1. EuPd3B (Pm-3m, No. 221), (100) slab: r2SCAN+rVV10 specific surface energy 1.4 J/m2
2. Sr2CdAs2 (Cmc21, No. 36), (130) slab: r2SCAN+rVV10 specific surface energy 0.8 J/m2
3. HoPdAs (Pnma, No. 62), (210) slab: r²SCAN specific surface energy 1.0 J/m2
4. Pt3P2S8 (P-3m1, No. 164), (0001) slab: r2SCAN+rVV10 specific surface energy 0.2 J/m2
5. CaLa2Te4 (P2/m, No. 10), (111) slab: r2SCAN+rVV10 specific surface energy 0.4 J/m2
6. HfZr3O (R-3, No. 148), (11-26) slab: r²SCAN specific surface energy 1.9 J/m2
7. BaSr4O5 (R-3m, No. 166), (10-17) slab: r²SCAN specific surface energy 0.7 J/m2
8. Rb2AgIn7 (P4mm, No. 99), (001) slab: r²SCAN specific surface energy 0.5 J/m2
9. Sr2IrO4 (I4/mmm, No. 139), (211) slab: r²SCAN specific surface energy 1.0 J/m2
10. AgHf14ZrO32 (P1), (10-1) surface: r²SCAN (remark: may be polar) specific surface energy 1.5 J/m2
11. HgAu2SnSe3S (Cm, No. 8), (001) slab: r2SCAN+rVV10 specific surface energy 0.3 J/m2
12. Pt2Bi3Sb (P21), (20-1) surface: r²SCAN specific surface energy 0.8 J/m2
13. W15InB16 (C2, No. 5), (001) slab: r²SCAN specific surface energy 2.2 J/m2
14. Mg3PON3 (Pmn21), (110) surface: r2SCAN+rVV10 specific surface energy 1.7 J/m2
15. Sr2GeSe4 (Ama2), (001) surface: r2SCAN+rVV10 specific surface energy 0.5 J/m2
16. KCuPdSe5 (P21/m), (001) surface: r²SCAN specific surface energy 0.2 J/m2